Relaxed structures from a DFT study of these cases:
- N on Si's site with added H near the interface of nitrided SiO2 on Si(001)
- N on Si's site near the interface of nitrided SiO2 on Si(001)

They can include metastable forms and reference structures, such as a clean host or a free molecule. Learned potentials proposed many of the starting structures, and made any amorphous part.

A periodic cell (H6N10O79Si168), relaxed in HSE06:
263
Lattice="12.1738 0 0 0 12.1738 0 0.1774 0.0424 29.7856" pbc="T T T"
O 0.742 5.746 0.183
O 4.881 9.844 0.196
Si 10.7 11.737 0.348
Si 1.617 0.292 0.393
O 7.226 2.571 0.351
Si 8.768 3.047 0.578
Si 4.029 5.371 0.603
Si 10.777 7.874 0.637
Si 6.374 10.377 0.628
Si 5.789 1.904 0.706
O 1.293 3.393 0.686
Si 3.432 9.273 0.736
Si 8.51 6.971 0.752
Si 0.077 6.33 1.602
Si 9.798 1.26 1.765
Si 1.413 2.196 1.793
Si 10.94 9.882 1.828
Si 4.861 3.653 1.943
Si 8.616 4.95 1.925
Si 3.76 7.289 1.907
Si 7.355 8.635 1.904
Si 6.105 0.029 2.045
Si 2.423 10.926 1.984
Si 11.642 1.835 3.142
Si 10.562 5.429 3.125
Si 6.742 4.311 3.236
Si 1.845 6.751 3.156
Si 8.032 0.61 3.252
Si 3.084 2.957 3.289
Si 5.569 7.914 3.262
Si 9.165 9.277 3.261
Si 0.593 10.301 3.268
Si 4.24 11.628 3.334
Si 2.431 4.875 4.514
Si 9.854 7.319 4.467
Si 0.029 0.017 4.568
Si 7.378 2.464 4.574
Si 11.054 3.641 4.56
Si 6.15 6.099 4.626
Si 1.251 8.503 4.609
Si 4.908 9.746 4.601
Si 3.697 1.231 4.725
Si 8.578 11.013 4.69
Si 9.204 3.078 5.93
Si 0.663 4.27 5.942
Si 4.269 5.48 5.904
Si 8.027 6.71 5.897
Si 11.602 7.906 5.937
Si 1.831 0.61 5.99
Si 5.57 1.845 5.986
Si 3.087 9.124 5.951
Si 6.732 10.359 5.982
Si 10.42 11.607 6.001
Si 9.787 1.27 7.331
Si 1.256 2.464 7.324
Si 4.908 3.683 7.302
Si 8.599 4.906 7.304
Si 0.045 6.093 7.303
Si 3.683 7.289 7.299
Si 7.382 8.504 7.302
Si 11.021 9.733 7.305
Si 2.471 10.942 7.315
Si 6.135 12.177 7.342
Si 6.736 4.313 8.649
Si 5.52 7.895 8.647
Si 7.957 0.634 8.685
Si 11.612 1.869 8.689
Si 3.086 3.067 8.676
Si 10.415 5.512 8.685
Si 1.868 6.689 8.676
Si 9.21 9.111 8.673
Si 0.667 10.31 8.677
Si 4.294 11.56 8.676
Si 3.677 1.224 10.008
Si 7.305 2.481 10.016
Si 11.029 3.707 10.046
Si 4.884 9.708 10.021
Si 8.58 10.944 9.986
Si 12.228 12.165 9.975
Si 2.5 4.894 10.067
Si 6.119 6.107 10.057
Si 9.842 7.315 10.099
Si 1.265 8.491 10.064
Si 1.862 0.57 11.35
Si 9.165 3.096 11.325
Si 6.737 10.344 11.31
Si 10.422 11.526 11.317
Si 5.447 1.904 11.384
Si 0.687 4.269 11.436
Si 7.956 6.735 11.39
Si 3.068 9.087 11.438
Si 4.303 5.523 11.475
Si 11.686 7.889 11.522
Si 9.791 1.216 12.564
Si 6.089 12.187 12.594
Si 1.291 2.382 12.702
Si 8.512 4.879 12.722
Si 7.351 8.576 12.735
Si 2.422 10.929 12.745
Si 11.04 9.787 12.795
Si 4.782 3.673 12.856
Si 0.171 6.038 12.926
Si 3.701 7.331 12.904
Si 7.948 0.658 13.833
Si 11.594 1.753 13.951
Si 4.314 11.517 13.961
Si 6.703 4.258 14.118
Si 10.346 5.487 14.065
Si 9.169 9.205 14.08
Si 5.588 8.004 14.185
Si 0.642 10.413 14.237
Si 2.927 3.019 14.251
Si 1.982 6.67 14.459
Si 3.833 1.139 15.307
Si 7.455 2.383 15.324
Si 10.903 3.552 15.252
Si 8.575 11.157 15.288
Si 9.733 7.321 15.375
Si 6.081 6.06 15.476
Si 5.003 9.924 15.51
Si 12.254 0.152 15.568
Si 1.203 8.586 15.646
H 0.222 3.964 15.667
N 2.61 5.592 15.746
Si 1.77 4.098 16.344
Si 5.809 1.284 16.577
Si 4.026 6.048 16.634
Si 2.02 1.017 16.742
Si 9.416 2.408 16.673
Si 7.852 6.99 16.71
Si 6.669 11.236 16.662
Si 10.17 12.193 16.686
Si 11.348 8.139 16.844
Si 3.222 9.058 16.823
H 10.773 9.514 16.882
O 7.164 8.492 17.026
O 1.873 2.619 17.133
O 3.905 7.597 17.078
O 1.042 4.87 17.651
H 5.581 1.85 17.933
O 2.303 0.121 18.089
O 9.044 3.235 18.072
O 4.056 5.236 18.052
N 9.996 11.364 18.23
N 7.218 10.819 18.322
O 0.454 10.521 18.387
Si 7.04 9.124 18.529
N 3.062 9.632 18.467
Si 1.972 10.903 18.857
Si 8.418 6.706 18.98
O 5.601 8.807 19.145
Si 8.499 11.681 19.066
O 8.214 1.109 19.239
Si 0.886 5.175 19.226
Si 11.19 7.474 19.16
Si 11.227 10.584 19.197
O 8.166 8.299 19.375
Si 8.393 2.709 19.467
O 7.161 5.863 19.516
O 0.436 6.733 19.466
Si 3.758 5.623 19.617
N 9.959 6.219 19.604
Si 4.07 8.785 19.619
O 6.92 3.304 19.829
O 11.861 4.293 19.892
O 3.687 7.224 19.866
O 2.312 4.985 19.979
N 11.003 9.009 20.028
O 11.355 11.699 20.385
Si 6.531 4.746 20.479
Si 10.438 4.766 20.544
O 4.929 4.938 20.509
O 1.962 11.092 20.458
O 8.771 11.166 20.581
N 9.415 3.304 20.743
O 3.996 9.605 21.019
Si 10.095 11.675 21.401
Si 2.9 10.596 21.678
Si 10.747 9.011 21.767
O 7.28 4.984 21.898
O 9.836 0.905 22.053
O 10.702 5.279 22.078
O 9.444 8.185 22.241
Si 9.321 2.408 22.263
O 3.486 11.947 22.336
O 10.476 10.491 22.403
O 12.045 8.484 22.578
O 2.139 9.748 22.805
O 7.866 2.237 23
O 5.85 0.528 23.079
O 10.397 3.015 23.283
Si 11.049 4.475 23.444
Si 7.033 5.645 23.352
O 5.437 5.541 23.46
O 7.443 7.205 23.504
Si 4.326 0.319 23.584
O 0.469 4.381 23.622
Si 0.925 9.115 23.633
Si 8.737 8.173 23.71
Si 7.003 1.242 23.969
O 2.905 5.269 24.05
O 3.864 1.762 24.192
O 8.37 9.65 24.303
O 7.791 4.776 24.492
O 7.928 0.08 24.554
O 1.395 7.91 24.6
O 0.34 10.265 24.591
Si 1.588 4.642 24.742
Si 4.391 5.439 24.654
H 9.648 7.551 24.664
O 10.363 5.08 24.775
O 4.205 11.392 24.764
O 10.272 11.426 25.108
O 6.209 1.971 25.222
Si 8.713 10.994 25.16
Si 4.652 2.464 25.453
O 4.689 4.084 25.489
O 4.567 6.788 25.523
O 1.921 3.313 25.585
Si 9.004 4.669 25.57
Si 11.645 10.913 25.769
O 1.062 5.652 25.864
O 5.38 9.39 25.938
Si 0.878 7.227 25.971
O 9.119 3.196 26.239
Si 4.375 10.652 26.172
O 11.488 7.445 26.264
Si 5.281 7.862 26.5
O 0.325 12.062 26.508
O 2.993 9.997 26.727
O 8.335 10.79 26.719
O 8.753 5.7 26.766
N 3.809 2.063 26.929
O 6.749 7.365 26.869
O 11.265 9.883 26.946
Si 2.318 2.938 27.108
O 1.698 7.781 27.232
O 9.217 8.218 27.3
O 4.845 11.751 27.281
Si 10.815 8.409 27.364
O 10.823 1.548 27.507
Si 8.178 7.002 27.498
Si 9.414 2.313 27.579
H 7.288 1.387 27.735
O 1.186 2.006 27.738
Si 2.87 8.733 27.742
Si 12.248 0.86 27.78
N 8.25 1.089 27.821
O 4.289 7.941 27.78
Si 4.219 0.855 28.08
O 2.344 4.236 28.1
Si 8.441 11.59 28.126
O 9.515 3.337 28.849
O 11.346 8.087 28.84
O 9.862 11.378 28.902
O 2.955 0.435 29.005
O 5.352 1.475 29.051
O 8.014 6.711 29.065
O 7.307 10.912 29.062
H 5.108 5.614 29.225
O 2.577 9.182 29.252
N 0.214 0.124 29.365
Si 2.089 4.685 29.655

A periodic cell (H6N10O79Si168), relaxed in HSE06:
263
Lattice="12.1738 0 0 0 12.1738 0 0.1774 0.0424 29.7856" pbc="T T T"
O 0.729 5.747 0.16
O 4.879 9.848 0.188
O 7.224 2.593 0.335
Si 10.714 11.728 0.334
Si 1.629 0.29 0.376
Si 8.771 3.046 0.582
Si 4.014 5.377 0.578
Si 10.773 7.889 0.612
Si 6.376 10.372 0.615
Si 5.79 1.916 0.683
O 1.28 3.393 0.658
Si 8.501 6.995 0.737
Si 3.429 9.279 0.721
Si 0.064 6.338 1.576
Si 9.797 1.255 1.747
Si 1.409 2.199 1.767
Si 10.937 9.885 1.819
Si 4.851 3.662 1.918
Si 8.606 4.967 1.902
Si 3.743 7.293 1.886
Si 7.346 8.642 1.905
Si 6.104 0.036 2.015
Si 2.42 10.929 1.969
Si 11.639 1.842 3.116
Si 10.548 5.448 3.107
Si 1.826 6.763 3.136
Si 8.026 0.619 3.225
Si 6.73 4.329 3.209
Si 5.547 7.923 3.244
Si 9.155 9.29 3.248
Si 3.073 2.971 3.264
Si 0.588 10.309 3.251
Si 4.234 11.644 3.304
Si 12.193 0.026 4.542
Si 7.367 2.476 4.538
Si 11.042 3.65 4.53
Si 2.413 4.886 4.492
Si 9.838 7.336 4.452
Si 6.128 6.113 4.604
Si 1.228 8.513 4.594
Si 4.883 9.762 4.572
Si 3.686 1.243 4.697
Si 8.561 11.028 4.664
Si 9.191 3.081 5.894
Si 0.642 4.285 5.92
Si 4.249 5.495 5.884
Si 8.003 6.733 5.869
Si 11.576 7.93 5.929
Si 3.063 9.143 5.926
Si 6.705 10.386 5.941
Si 1.817 0.624 5.96
Si 5.559 1.862 5.952
Si 10.406 11.613 5.966
Si 6.114 0.023 7.312
Si 9.766 1.263 7.292
Si 1.229 2.47 7.295
Si 4.89 3.691 7.272
Si 8.574 4.913 7.251
Si 12.19 6.11 7.281
Si 3.661 7.312 7.269
Si 7.356 8.545 7.256
Si 10.991 9.762 7.301
Si 2.445 10.96 7.291
Si 3.061 3.075 8.64
Si 6.73 4.31 8.607
Si 10.366 5.531 8.64
Si 1.841 6.721 8.645
Si 5.506 7.936 8.596
Si 4.269 11.586 8.641
Si 7.945 0.624 8.656
Si 11.579 1.864 8.651
Si 9.154 9.161 8.653
Si 0.641 10.351 8.667
Si 12.2 0.023 9.993
Si 3.641 1.236 9.985
Si 7.309 2.468 9.973
Si 10.958 3.702 9.971
Si 2.467 4.908 10.009
Si 6.127 6.139 9.966
Si 9.761 7.343 10.033
Si 1.23 8.525 10.038
Si 4.867 9.741 9.983
Si 8.538 10.97 10.027
Si 5.458 1.865 11.314
Si 9.138 3.092 11.316
Si 0.605 4.284 11.319
Si 4.32 5.56 11.34
Si 1.84 0.621 11.374
Si 7.911 6.744 11.373
Si 11.583 7.938 11.419
Si 3.05 9.145 11.39
Si 6.674 10.35 11.351
Si 10.394 11.569 11.354
Si 6.021 0.023 12.649
Si 9.809 1.27 12.627
Si 1.251 2.491 12.688
Si 4.894 3.718 12.671
Si 8.477 4.883 12.696
Si 12.179 6.056 12.731
Si 3.689 7.34 12.775
Si 7.271 8.547 12.761
Si 10.972 9.774 12.787
Si 2.391 10.956 12.76
Si 7.922 0.666 13.835
Si 11.635 1.818 14.042
Si 3.004 3.374 13.986
Si 10.303 5.418 14.038
Si 1.916 6.449 14.043
Si 6.689 4.251 14.104
Si 9.101 9.178 14.094
Si 4.194 11.654 14.075
Si 5.479 7.971 14.213
Si 0.617 10.298 14.217
Si 3.689 1.446 15.343
Si 7.396 2.367 15.335
Si 9.664 7.253 15.347
Si 8.49 11.143 15.289
Si 10.998 3.625 15.419
Si 5.966 5.988 15.519
Si 1.201 8.331 15.531
Si 12.213 0.066 15.552
Si 4.869 9.898 15.574
H 0.174 5.381 15.994
N 0.126 4.409 16.28
Si 5.714 1.315 16.585
Si 9.362 2.428 16.654
O 2.798 4.711 16.715
Si 7.801 6.907 16.725
Si 6.573 11.229 16.678
Si 10.108 12.174 16.665
Si 1.9 0.982 16.786
Si 11.332 8.035 16.788
Si 3.138 8.8 16.845
H 10.865 9.45 16.82
Si 4.079 5.704 16.98
O 7.173 8.446 17
O 3.609 7.252 17.08
Si 1.418 4.055 17.35
O 1.509 2.428 17.482
O 2.402 12.105 17.949
H 5.574 1.873 17.958
O 8.988 3.216 18.086
N 9.97 11.31 18.201
O 0.447 10.477 18.335
N 7.188 10.794 18.32
O 4.51 5.314 18.491
Si 7.041 9.089 18.497
N 3.002 9.438 18.48
Si 1.98 10.787 18.801
Si 8.429 6.666 19.014
Si 11.242 7.397 19.123
O 5.581 8.739 19.06
Si 8.487 11.649 19.06
Si 11.222 10.537 19.15
O 8.211 1.079 19.26
Si 1.014 5.079 19.434
O 0.504 6.65 19.396
O 8.168 8.273 19.354
Si 8.391 2.682 19.497
N 9.999 6.173 19.605
O 7.22 5.84 19.669
Si 4.1 8.777 19.672
O 6.936 3.282 19.94
Si 3.924 5.663 19.964
N 11.041 8.949 19.981
O 11.942 4.293 20.143
O 2.444 5.041 20.228
O 3.775 7.264 20.154
O 11.359 11.66 20.331
O 1.983 11.078 20.391
Si 6.623 4.717 20.649
Si 10.444 4.756 20.619
O 8.782 11.13 20.572
N 9.448 3.271 20.755
O 5.043 4.956 20.898
O 4.092 9.741 20.977
Si 10.117 11.643 21.371
Si 2.921 10.645 21.636
Si 10.789 8.976 21.722
O 9.873 0.868 22.043
O 7.439 4.935 22.033
O 10.613 5.291 22.16
O 9.479 8.166 22.211
Si 9.363 2.372 22.274
O 3.449 12.006 22.32
O 10.524 10.457 22.359
O 12.093 8.462 22.537
O 2.176 9.747 22.74
O 7.907 2.206 23.011
O 5.85 0.543 23.059
O 10.438 2.982 23.296
Si 7.117 5.635 23.45
Si 11.05 4.459 23.484
O 5.52 5.577 23.523
Si 4.323 0.344 23.564
O 0.48 4.408 23.603
O 7.547 7.187 23.584
Si 0.962 9.127 23.587
Si 8.832 8.17 23.709
Si 7.011 1.229 23.963
O 2.953 5.245 24.007
O 3.873 1.784 24.182
O 8.439 9.643 24.291
O 0.362 10.292 24.521
O 7.911 0.05 24.551
O 7.807 4.755 24.614
H 9.8 7.585 24.629
O 1.428 7.945 24.583
Si 1.623 4.645 24.707
Si 4.418 5.446 24.66
O 4.212 11.399 24.732
O 10.396 5.03 24.845
Si 8.746 10.992 25.147
O 10.296 11.458 25.077
O 6.218 1.967 25.213
Si 4.666 2.471 25.447
O 4.704 4.091 25.5
O 4.533 6.799 25.535
O 1.925 3.313 25.56
Si 9.041 4.639 25.653
Si 11.672 10.92 25.717
O 1.134 5.672 25.828
Si 0.924 7.24 25.949
O 5.402 9.396 25.907
Si 4.395 10.659 26.14
O 9.138 3.153 26.278
O 11.533 7.422 26.26
Si 5.3 7.869 26.479
O 0.359 12.047 26.483
O 3.016 10.004 26.699
O 8.377 10.779 26.706
O 6.772 7.341 26.805
N 3.811 2.065 26.913
O 8.805 5.67 26.853
O 11.282 9.87 26.873
Si 2.317 2.937 27.084
O 1.741 7.786 27.215
O 9.239 8.206 27.253
Si 10.836 8.405 27.327
O 4.86 11.759 27.251
O 10.83 1.493 27.508
Si 8.188 7.006 27.487
Si 9.432 2.271 27.61
O 1.188 2 27.714
Si 2.903 8.748 27.725
Si 12.27 0.834 27.762
H 7.299 1.364 27.809
O 4.335 7.976 27.778
N 8.261 1.059 27.86
Si 4.228 0.856 28.058
O 2.333 4.236 28.076
Si 8.461 11.557 28.124
O 11.349 8.123 28.818
O 9.552 3.309 28.864
O 9.881 11.333 28.898
O 2.969 0.432 28.989
O 5.366 1.478 29.024
O 7.319 10.868 29.041
O 7.973 6.786 29.058
H 5.093 5.626 29.201
O 2.586 9.2 29.228
N 0.232 0.105 29.348
Si 2.077 4.686 29.629

A periodic cell (H5N9O79Si169), relaxed in r2SCAN:
262
Lattice="12.1738 0 0 0 12.1738 0 0.1774 0.0424 29.7856" pbc="T T T"
O 0.7 5.749 0.132
O 4.846 9.864 0.171
O 7.2 2.583 0.309
Si 10.689 11.705 0.318
Si 1.613 0.271 0.37
Si 8.748 3.035 0.574
O 1.242 3.39 0.636
Si 3.991 5.373 0.555
Si 10.746 7.881 0.596
Si 6.351 10.373 0.596
Si 5.77 1.903 0.678
Si 8.464 6.992 0.714
Si 3.398 9.284 0.708
Si 0.031 6.326 1.558
Si 9.764 1.235 1.734
Si 1.375 2.193 1.747
Si 10.9 9.87 1.816
Si 4.814 3.651 1.899
Si 8.565 4.959 1.883
Si 3.71 7.289 1.862
Si 7.312 8.635 1.889
Si 6.076 0.026 2.011
Si 2.385 10.919 1.972
Si 11.602 1.829 3.105
Si 10.505 5.433 3.094
Si 1.792 6.75 3.116
Si 7.992 0.604 3.225
Si 3.034 2.963 3.248
Si 6.689 4.313 3.196
Si 5.511 7.913 3.228
Si 9.115 9.274 3.246
Si 0.547 10.3 3.249
Si 4.2 11.633 3.299
Si 9.785 7.311 4.448
Si 12.145 0.016 4.542
Si 7.317 2.46 4.538
Si 10.987 3.635 4.525
Si 2.366 4.874 4.482
Si 6.078 6.094 4.591
Si 1.183 8.494 4.582
Si 4.837 9.745 4.562
Si 3.639 1.235 4.686
Si 8.516 11.009 4.665
Si 9.134 3.068 5.901
Si 0.592 4.269 5.912
Si 4.199 5.479 5.878
Si 7.944 6.705 5.87
Si 11.527 7.903 5.913
Si 3.016 9.125 5.917
Si 6.651 10.363 5.937
Si 1.773 0.615 5.955
Si 5.505 1.843 5.956
Si 10.354 11.603 5.972
Si 9.701 1.253 7.307
Si 1.176 2.457 7.295
Si 4.831 3.676 7.275
Si 8.503 4.892 7.273
Si 12.133 6.088 7.279
Si 3.599 7.291 7.269
Si 7.272 8.512 7.251
Si 10.931 9.728 7.279
Si 2.398 10.946 7.279
Si 6.054 12.167 7.314
Si 3.007 3.056 8.647
Si 6.646 4.297 8.641
Si 10.309 5.513 8.646
Si 1.781 6.695 8.648
Si 5.426 7.903 8.62
Si 9.075 9.139 8.616
Si 0.587 10.314 8.63
Si 7.867 0.619 8.67
Si 11.524 1.855 8.656
Si 4.217 11.546 8.656
Si 12.127 12.144 9.947
Si 3.598 1.209 9.981
Si 7.211 2.453 10.011
Si 10.91 3.694 9.996
Si 2.4 4.885 10.025
Si 6.015 6.113 10.022
Si 9.668 7.339 10.006
Si 1.175 8.51 10.028
Si 4.786 9.695 10.026
Si 8.461 10.936 9.998
Si 1.78 0.529 11.299
Si 9.065 3.084 11.316
Si 10.318 11.533 11.309
Si 5.358 1.856 11.392
Si 0.561 4.275 11.362
Si 4.201 5.518 11.432
Si 7.831 6.739 11.369
Si 11.487 7.973 11.36
Si 6.617 10.331 11.354
Si 2.972 9.062 11.456
Si 9.709 1.216 12.574
Si 1.174 2.35 12.599
Si 8.375 4.875 12.688
Si 12.059 6.133 12.675
Si 5.963 12.158 12.68
Si 4.731 3.683 12.801
Si 7.214 8.54 12.77
Si 10.913 9.788 12.784
Si 2.342 10.923 12.758
Si 3.553 7.259 12.921
Si 7.867 0.652 13.851
Si 11.537 1.759 13.939
Si 10.218 5.462 13.977
Si 2.832 3.043 14.092
Si 6.618 4.229 14.136
Si 9.055 9.185 14.102
Si 4.169 11.515 14.1
Si 1.582 6.663 14.222
Si 5.449 7.936 14.248
Si 0.55 10.398 14.223
Si 11.118 3.679 15.194
Si 1.25 4.51 15.239
Si 9.677 7.274 15.348
Si 8.49 11.154 15.312
Si 3.73 1.256 15.38
Si 7.456 2.396 15.355
Si 12.217 0.146 15.56
Si 6.072 6.018 15.552
Si 1.104 8.549 15.61
Si 4.875 9.825 15.639
Si 5.772 1.315 16.61
Si 9.507 2.508 16.62
Si 10.137 0.034 16.668
Si 6.585 11.223 16.711
Si 7.872 6.931 16.77
Si 11.29 8.094 16.811
Si 1.965 0.95 16.856
Si 3.115 8.742 16.898
H 10.671 9.444 16.922
O 3.404 7.118 16.972
Si 4.344 5.783 17.125
O 7.191 8.448 17.057
O 3.485 4.394 17.151
Si 1.881 4.032 17.377
O 1.69 2.403 17.604
H 5.562 1.861 17.979
O 2.432 12.037 17.998
O 9.101 3.268 18.063
N 9.994 11.351 18.211
O 0.457 10.455 18.325
N 7.211 10.812 18.358
Si 7.08 9.107 18.551
N 3.017 9.366 18.554
O 4.842 5.854 18.657
Si 1.984 10.724 18.839
Si 8.51 6.703 19.063
Si 11.31 7.429 19.112
O 5.622 8.749 19.13
Si 8.513 11.686 19.072
O 8.255 1.125 19.234
Si 11.24 10.554 19.154
O 0.601 6.704 19.329
Si 1.139 5.143 19.372
O 8.24 8.316 19.391
Si 8.477 2.726 19.467
N 10.092 6.196 19.606
O 7.342 5.904 19.806
Si 4.159 8.842 19.783
O 7.02 3.337 19.904
N 11.082 8.967 19.988
O 12.064 4.349 20.091
Si 4.063 5.836 20.081
O 2.587 5.146 20.151
O 11.388 11.677 20.337
O 1.939 11.027 20.428
O 3.84 7.398 20.464
Si 10.552 4.772 20.595
O 8.803 11.175 20.59
N 9.538 3.287 20.736
Si 6.706 4.731 20.693
O 5.121 4.968 20.954
O 4.175 9.92 20.996
Si 10.152 11.662 21.387
Si 10.83 8.982 21.726
Si 2.925 10.701 21.671
O 9.93 0.89 22.067
O 7.498 4.869 22.101
O 10.698 5.306 22.139
O 9.525 8.155 22.209
Si 9.391 2.392 22.266
O 3.376 12.098 22.342
O 10.552 10.463 22.367
O 12.146 8.469 22.526
O 2.247 9.745 22.775
O 5.833 0.574 23.041
O 7.917 2.207 22.973
O 10.429 3.017 23.318
Si 11.078 4.48 23.485
Si 7.152 5.614 23.49
Si 4.306 0.398 23.564
O 0.507 4.391 23.597
O 5.552 5.58 23.554
O 7.598 7.166 23.594
Si 1.006 9.125 23.593
Si 8.874 8.165 23.708
Si 7.016 1.241 23.938
O 2.978 5.222 24.006
O 3.883 1.84 24.191
O 8.457 9.641 24.268
O 7.915 0.049 24.513
O 0.38 10.291 24.512
H 9.85 7.607 24.636
O 1.459 7.938 24.59
Si 1.643 4.628 24.707
O 7.817 4.742 24.672
Si 4.434 5.45 24.678
O 4.202 11.434 24.718
O 10.42 5.072 24.838
Si 8.753 10.996 25.123
O 10.305 11.468 25.067
O 6.241 1.98 25.207
Si 4.69 2.49 25.468
O 4.724 4.111 25.548
O 4.509 6.819 25.534
O 1.926 3.291 25.559
Si 9.084 4.648 25.67
Si 11.684 10.925 25.703
O 1.141 5.656 25.822
O 5.409 9.407 25.865
Si 0.942 7.227 25.95
Si 4.391 10.662 26.11
O 9.193 3.154 26.273
O 11.55 7.423 26.259
Si 5.312 7.886 26.458
O 0.38 12.052 26.464
O 6.79 7.338 26.743
O 3.008 9.994 26.658
O 8.365 10.775 26.678
N 3.816 2.054 26.919
O 8.854 5.679 26.876
O 11.294 9.879 26.865
Si 2.318 2.923 27.085
O 1.769 7.754 27.22
O 9.243 8.225 27.245
O 4.862 11.74 27.242
Si 10.844 8.413 27.318
O 10.826 1.463 27.51
Si 8.193 7.018 27.466
Si 9.437 2.259 27.606
O 1.189 1.991 27.73
Si 2.913 8.751 27.708
Si 12.274 0.818 27.758
N 8.253 1.054 27.842
H 7.291 1.37 27.814
O 4.367 8.012 27.775
Si 4.222 0.831 28.054
O 2.323 4.237 28.059
Si 8.442 11.548 28.102
O 11.356 8.129 28.811
O 9.547 3.299 28.861
O 9.862 11.305 28.875
O 2.957 0.399 28.979
O 5.364 1.444 29.018
O 7.925 6.81 29.033
O 7.288 10.863 29.013
H 5.066 5.614 29.172
O 2.568 9.22 29.202
N 0.218 0.074 29.338
Si 2.052 4.685 29.612
